wurtzite CdS (P63mc) with an I-for-S substitution level of 1.39%, 2.8×10²⁰ per cm³, periodic array of neutral dopants, at the undoped r2SCAN+rVV10 lattice, no spin-orbit coupling; TASK on r2SCAN geometries (remark: not checked against measurements); energy shift upon doping of the lowest component of the split valence band maximum: -0.243 eV; spectral weight w of the lowest-lying state split from the VB edge: 7 %; ΔE on doping of the 2nd-lowest split VBM level: 0.008 eV; SW of the 2nd-lowest VBM sublevel: 91 %
SiH2I adsorbed at 0.7 iPr-DAD nm⁻² precoverage on the Si-terminated CoSi2(111) surface, 1.49 nm² cell, iPr-dad: 1,4-diisopropyl-1,4-diazabutadiene; rev-vdW-DF2; sum of net atomic Bader charges over the adsorbate: -0.12 e; Δφ on adsorption: 0.35 eV; wavenumber of the stiffest harmonic adsorbate mode: 2077 cm⁻¹
near-interface interstitial H atom in the HfO2-on-GaN(0001) stack, 2.4 Å into the GaN from interface 2, the N face, (000-1), of GaN against HfO2, bonded to 1 N at charge +1, bonded to 3 Ga at charge -1; TASK (remark: one site in one model; shallow levels aren't counted; its depth differs with its charge); thermodynamically stable charge state for EF at the GaN valence band maximum: 1 e; stable charge state at the CBM of GaN: -1 e
a-GaZnO (Ga:Zn = 2:1), Zn atom (bonded to 4 O; 2.65 Å from the defect) at interstitial H (charge -1; as H on metal; nearest metals Ga at 1.7 Å, Ga at 1.8 Å, Zn at 2.7 Å, Zn at 3.0 Å and Ga at 3.1 Å); r²SCAN (remark: not checked against measurements; a learned potential made the glass; usually not the lowest form at this charge; without the cell's charged background, about 0.2 eV higher per unit of positive charge; with the core hole its sign may differ); initial-state Zn 1s core-level binding energy shift relative to the Zn average in the defect-free film: -0.17 eV; initial-state Zn 1s core-level binding energy shift relative to the same atom in the defect-free structure: -0.17 eV
a-InZnO (In:Zn = 2:1), O atom (bonded to 4 In at 2.14 to 2.33 Å), defect-free, quenched sample 7; r²SCAN (remark: such values missed their lab check; a learned potential made the glass); oxygen-17 quadrupolar coupling C_Q: -1.55 MHz; electric-field-gradient (EFG) asymmetry η: 0.86
a single Ni adatom on Mo(100); GGA-PBEsol (remark: the same calculation in r2SCAN+rVV10 missed its lab check on metal adatoms); adatom adsorption energy E_ads (gas-phase atom as zero, negative if bound): -5.663 eV
ferroelectric orthorhombic HfO2, pair made of a Zr-for-Hf substitution and a La-for-Hf substitution (ZrHf–LaHf), charge 0, spin 1/2, about C1 symmetry, nucleus: La with 8 O at 2.29 to 2.97 Å, part of the defect, 2.32 Å from the atom with the most spin; HSE (remark: a lower, rearranged state exists; the electron may be partly the host's own); Voronoi spin population of the atom: 0.031 electrons; net s-electron spin within the atom's projector augmented-wave sphere: 0.004 electrons; p-orbital spin population in the atom's PAW sphere: 0.020 electrons; integrated d spin density inside the atomic PAW sphere: 0.006 electrons; atomic f spin population ρf (PAW sphere): 0.005 electrons
Al monomer on bare GaAs(110); GGA-PBEsol (remark: the same calculation in r2SCAN+rVV10 missed its lab check on barriers); minimum activation energy for surface diffusion by hopping: 0.370 eV; hopping diffusion barrier along the second easiest direction: 0.756 eV